First-principles data

With HSE06, we obtain for Li on Mg's site in MgAl2Se4 (R-3m) (remark: further charges may be stable) a (0/−) CTL above the VBM of 0.39 eV and a (0/−) CTL below the CBM of 1.69 eV.
Calculations on the complex formed by La substituting for Hf and Mg substituting for Hf in o-hafnia (Pca2₁) with HSE06 (remark: the host may rearrange around La_Hf–Mg_Hf(+2); shallow levels aren't counted) yield a q_max (most positive stable charge) of 2 e.
Calculations on a (311) slab of neodymium nitride (Fm3̄m) (terminated by a half-occupied layer of Nd, with N beneath, from the bulk band edges) with HSE06 (remark: 4f levels left out) yield an IP of 2.66 eV.
With r2SCAN, we obtain for the complex formed by Hf substituting for Zr and F at an interstitial site in monoclinic zirconium dioxide (remark: Hf_Zr–F_i can rearrange into a lower defect; the host may rearrange around F_i(0); F_i can rearrange into a lower defect) a binding energy of the complex for (Hf_Zr–Fᵢ)⁰ from Hf_Zr⁰ + Fᵢ⁰ (positive means attraction) of -0.06 eV.